With transition-state theory with Eckart tunneling on PBE0-D3(BJ)//ωB97X-D3(BJ), we obtain for the abstraction reaction AlF$_3$ + SiCl$_3$ → AlF$_2$ + SiCl$_3$F in the gas phase (remark: a lower saddle may exist) a log10 of the high-pressure-limit rate constant (cm³ molecule⁻¹ s⁻¹) at 100 °C of -16.4, a log10 of the high-pressure-limit rate constant (cm³ molecule⁻¹ s⁻¹) at 200 °C of -16.0, a log10 of the high-pressure-limit rate constant (cm³ molecule⁻¹ s⁻¹) at 300 °C of -15.7 and a log10 of the high-pressure-limit rate constant (cm³ molecule⁻¹ s⁻¹) at 400 °C of -15.5. Calculations on the gas-phase silylation Ir(MeCp)(cod) + SiH4 → Ir(SiH3)(cod) + MeCpH (MeCpH: 1-methylcyclopentadiene, cod: 1,5-cyclooctadiene) with transition-state theory with Eckart tunneling on PBE0-D3(BJ)//ωB97X-D3(BJ) (remark: not checked against measurements; in ωB97M-V at 300 °C it's limited by the products' separation, so only an upper bound) yield a log10 of the high-pressure-limit rate constant (cm³ molecule⁻¹ s⁻¹) at 100 °C of -33.2, a log10 of the high-pressure-limit rate constant (cm³ molecule⁻¹ s⁻¹) at 200 °C of -27.4, a log10 of the high-pressure-limit rate constant (cm³ molecule⁻¹ s⁻¹) at 300 °C of -23.9 and a log10 of the high-pressure-limit rate constant (cm³ molecule⁻¹ s⁻¹) at 400 °C of -22.0. Calculations on the gas-phase reaction Mo(N(CH3)2)4 + cyclo[CH2SiH2CH2SiH2] → Mo(CH2SiH2CH2SiH2N(CH3)2)(N(CH3)2)3 (second reactant: a molecular model of a carbosilane ring of two Si; surface modeled: a low-k organosilicate) with transition-state theory with Eckart tunneling on r²SCAN-D4//ωB97X-D3(BJ) (remark: not checked against measurements; another of the model's groups binds in the highest saddle, which may lie too low) yield a log10 of the high-pressure-limit rate constant (cm³ molecule⁻¹ s⁻¹) at 100 °C of -25.0, a log10 of the high-pressure-limit rate constant (cm³ molecule⁻¹ s⁻¹) at 200 °C of -23.1, a log10 of the high-pressure-limit rate constant (cm³ molecule⁻¹ s⁻¹) at 300 °C of -21.9 and a log10 of the high-pressure-limit rate constant (cm³ molecule⁻¹ s⁻¹) at 400 °C of -21.0. Calculations on the gas-phase reaction CH3CH2SH + Si(NH2)4 → NH3 + Si(NH2)3(SCH2CH3) (second reactant: a molecular model of an amino group; surface modeled: silicon nitride) with transition-state theory with Eckart tunneling on CCSD(T)//ωB97X-D3(BJ) (remark: not checked against measurements; part of the path wasn't followed, so the barrier may be higher) yield a log10 of the high-pressure-limit rate constant (cm³ molecule⁻¹ s⁻¹) at 100 °C of -26.9, a log10 of the high-pressure-limit rate constant (cm³ molecule⁻¹ s⁻¹) at 200 °C of -24.4, a log10 of the high-pressure-limit rate constant (cm³ molecule⁻¹ s⁻¹) at 300 °C of -22.7 and a log10 of the high-pressure-limit rate constant (cm³ molecule⁻¹ s⁻¹) at 400 °C of -21.5. Calculations on the gas-phase reaction MoOCl4 + C6H5OH → MoO(OC6H5)Cl3 + HCl (second reactant: a molecular model of a phenolic hydroxyl; surface modeled: an oxidised carbon mask, or a resist) with transition-state theory with Eckart tunneling on PW6B95-D3(BJ)//ωB97X-D3(BJ) (remark: not checked against measurements) yield a log10 of the high-pressure-limit rate constant (cm³ molecule⁻¹ s⁻¹) at 100 °C of -17.3, a log10 of the high-pressure-limit rate constant (cm³ molecule⁻¹ s⁻¹) at 200 °C of -17.0, a log10 of the high-pressure-limit rate constant (cm³ molecule⁻¹ s⁻¹) at 300 °C of -16.7 and a log10 of the high-pressure-limit rate constant (cm³ molecule⁻¹ s⁻¹) at 400 °C of -16.5. Calculations on the gas-phase reaction MoOF4 + Si(OCH3)(OSiH3)3 → MoO(OSi(OSiH3)3)F3 + CH3F (second reactant: a molecular model of a methoxy group; surface modeled: silica) with transition-state theory with Eckart tunneling on ωB97M-V//ωB97X-D3(BJ) (remark: not checked against measurements) yield a log10 of the high-pressure-limit rate constant (cm³ molecule⁻¹ s⁻¹) at 100 °C of -42.5, a log10 of the high-pressure-limit rate constant (cm³ molecule⁻¹ s⁻¹) at 200 °C of -36.8, a log10 of the high-pressure-limit rate constant (cm³ molecule⁻¹ s⁻¹) at 300 °C of -33.1 and a log10 of the high-pressure-limit rate constant (cm³ molecule⁻¹ s⁻¹) at 400 °C of -30.4. Calculations on the gas-phase addition MoO2Cl2 + H2 → Mo(OH)2Cl2 with transition-state theory with Eckart tunneling on PW6B95-D3(BJ)//ωB97X-D3(BJ) (remark: not checked against measurements; needs a change of spin, so may be far slower; may be far slower at low pressure; a path in another spin may be far faster) yield a singlet-channel log₁₀[k$_∞$(100 °C)/(cm³ molecule⁻¹ s⁻¹)] of -39.3, a singlet-channel log₁₀[k$_∞$(200 °C)/(cm³ molecule⁻¹ s⁻¹)] of -34.6, a singlet-channel log₁₀[k$_∞$(300 °C)/(cm³ molecule⁻¹ s⁻¹)] of -30.9 and a singlet-channel log₁₀[k$_∞$(400 °C)/(cm³ molecule⁻¹ s⁻¹)] of -28.3. With transition-state theory with Eckart tunneling on PW6B95-D3(BJ)//ωB97X-D3(BJ), we obtain for the gas-phase reaction MoCl5 + cyclo[OSiH2OSiH2OSiH2] → Mo(OSiH2OSiH2OSiH2Cl)Cl4 (second reactant: a molecular model of a siloxane ring of three Si; surface modeled: silica) (remark: not checked against measurements) a log10 of the high-pressure-limit rate constant (cm³ molecule⁻¹ s⁻¹) at 100 °C of -22.0, a log10 of the high-pressure-limit rate constant (cm³ molecule⁻¹ s⁻¹) at 200 °C of -20.6, a log10 of the high-pressure-limit rate constant (cm³ molecule⁻¹ s⁻¹) at 300 °C of -19.7 and a log10 of the high-pressure-limit rate constant (cm³ molecule⁻¹ s⁻¹) at 400 °C of -19.0. With transition-state theory with Eckart tunneling on r²SCAN-D4//ωB97X-D3(BJ), we obtain for the gas-phase reaction HfCp2Cl2 + cyclo[CH2SiH2CH2SiH2] → Hf(CH2SiH2CH2SiH2Cl)Cp2Cl (second reactant: a molecular model of a carbosilane ring of two Si; surface modeled: a low-k organosilicate) (remark: not checked against measurements; another of the model's groups binds in the highest saddle, which may lie too low) a log10 of the high-pressure-limit rate constant (cm³ molecule⁻¹ s⁻¹) at 100 °C of -39.9, a log10 of the high-pressure-limit rate constant (cm³ molecule⁻¹ s⁻¹) at 200 °C of -34.8, a log10 of the high-pressure-limit rate constant (cm³ molecule⁻¹ s⁻¹) at 300 °C of -31.5 and a log10 of the high-pressure-limit rate constant (cm³ molecule⁻¹ s⁻¹) at 400 °C of -29.2. Calculations on the gas-phase ligand exchange Rh(CH2CHCH2)3 + SiH3N(CH3)2 → Rh(CH2CHCH2)2(N(CH3)2) + SiH3CH2CHCH2 with transition-state theory with Eckart tunneling on PBE0-D3(BJ)//ωB97X-D3(BJ) (remark: not checked against measurements) yield a log10 of the high-pressure-limit rate constant (cm³ molecule⁻¹ s⁻¹) at 100 °C of -34.9, a log10 of the high-pressure-limit rate constant (cm³ molecule⁻¹ s⁻¹) at 200 °C of -31.2, a log10 of the high-pressure-limit rate constant (cm³ molecule⁻¹ s⁻¹) at 300 °C of -28.8 and a log10 of the high-pressure-limit rate constant (cm³ molecule⁻¹ s⁻¹) at 400 °C of -27.0. Calculations on the gas-phase silylation Cu(P(CH3)3)(acac) + SiH4 → Cu(P(CH3)3)(SiH3) + Hacac (Hacac: acetylacetone (enol), acac: acetylacetonate) with transition-state theory with Eckart tunneling on ωB97M-V//ωB97X-D3(BJ) (remark: not checked against measurements) yield a log10 of the high-pressure-limit rate constant (cm³ molecule⁻¹ s⁻¹) at 100 °C of -29.5, a log10 of the high-pressure-limit rate constant (cm³ molecule⁻¹ s⁻¹) at 200 °C of -26.1, a log10 of the high-pressure-limit rate constant (cm³ molecule⁻¹ s⁻¹) at 300 °C of -23.9 and a log10 of the high-pressure-limit rate constant (cm³ molecule⁻¹ s⁻¹) at 400 °C of -22.3. Calculations on the gas-phase oxidative addition Pt(CH3)2(cod) + HCl → PtH(CH3)2(cod)Cl (cod: 1,5-cyclooctadiene) with transition-state theory with Eckart tunneling on PBE0-D3(BJ)//ωB97X-D3(BJ) (remark: the same calculation in ωB97M-V missed its lab check on rates; may be far slower at low pressure) yield a log10 of the high-pressure-limit rate constant (cm³ molecule⁻¹ s⁻¹) at 100 °C of -26.3, a log10 of the high-pressure-limit rate constant (cm³ molecule⁻¹ s⁻¹) at 200 °C of -23.5, a log10 of the high-pressure-limit rate constant (cm³ molecule⁻¹ s⁻¹) at 300 °C of -21.6 and a log10 of the high-pressure-limit rate constant (cm³ molecule⁻¹ s⁻¹) at 400 °C of -20.3. With transition-state theory with Eckart tunneling on r²SCAN-D4//ωB97X-D3(BJ), we obtain for the gas-phase oxygen transfer MoCp2 + N2O → MoOCp2 + N2 (remark: the same calculation in ωB97M-V missed its lab check on rates; spin-contaminated; needs a change of spin, so may be far slower; overstated, as the saddle lies below the reactants) a singlet-channel log₁₀[k$_∞$(100 °C)/(cm³ molecule⁻¹ s⁻¹)] of -9.4, a singlet-channel log₁₀[k$_∞$(200 °C)/(cm³ molecule⁻¹ s⁻¹)] of -9.4, a singlet-channel log₁₀[k$_∞$(300 °C)/(cm³ molecule⁻¹ s⁻¹)] of -9.4 and a singlet-channel log₁₀[k$_∞$(400 °C)/(cm³ molecule⁻¹ s⁻¹)] of -9.5. Calculations on the addition reaction WOCl$_4$ + BCl$_3$ → W(BCl$_2$O)Cl$_5$ in the gas phase with transition-state theory with Eckart tunneling on r²SCAN-D4//ωB97X-D3(BJ) (remark: not checked against measurements; may be far slower at low pressure) yield a log10 of the high-pressure-limit rate constant (cm³ molecule⁻¹ s⁻¹) at 100 °C of -21.8, a log10 of the high-pressure-limit rate constant (cm³ molecule⁻¹ s⁻¹) at 200 °C of -20.3, a log10 of the high-pressure-limit rate constant (cm³ molecule⁻¹ s⁻¹) at 300 °C of -19.4 and a log10 of the high-pressure-limit rate constant (cm³ molecule⁻¹ s⁻¹) at 400 °C of -18.7. Calculations on the reaction SiHCl$_3$(g) + SiH$_4$(g) → SiH$_3$SiHCl$_2$(g) + HCl(g) with transition-state theory with Eckart tunneling on r²SCAN-D4//ωB97X-D3(BJ) (remark: not checked against measurements) yield a log10 of the high-pressure-limit rate constant (cm³ molecule⁻¹ s⁻¹) at 100 °C of -44.7, a log10 of the high-pressure-limit rate constant (cm³ molecule⁻¹ s⁻¹) at 200 °C of -37.9, a log10 of the high-pressure-limit rate constant (cm³ molecule⁻¹ s⁻¹) at 300 °C of -33.4 and a log10 of the high-pressure-limit rate constant (cm³ molecule⁻¹ s⁻¹) at 400 °C of -30.2. Calculations on RhH(acac)(CH$_3$) formation from Rh(acac) and CH$_4$ via gas-phase oxidative addition (acac: acetylacetonate) with transition-state theory with Eckart tunneling on ωB97M-V//ωB97X-D3(BJ) (remark: this method missed its lab check on rates; a ground state's spin is unsure; needs a change of spin, so may be far slower; overstated, as the saddle lies below the reactants; may be far slower at low pressure) yield a singlet-channel log₁₀[k$_∞$(100 °C)/(cm³ molecule⁻¹ s⁻¹)] of -12.6, a singlet-channel log₁₀[k$_∞$(200 °C)/(cm³ molecule⁻¹ s⁻¹)] of -12.7, a singlet-channel log₁₀[k$_∞$(300 °C)/(cm³ molecule⁻¹ s⁻¹)] of -12.8 and a singlet-channel log₁₀[k$_∞$(400 °C)/(cm³ molecule⁻¹ s⁻¹)] of -12.8.